{"formula": "Si-terminated MnP-type NiSi(001) with one adsorbed H atom per cell", "case": "cut with its top layer 0.59 Å above the next (Ni) layer, 103 Å² surface cell", "xc": "r²SCAN", "remark": "the bare face reconstructs in this cell", "mean Si-H bond length between added atoms and the substrate [Å]": 1.49}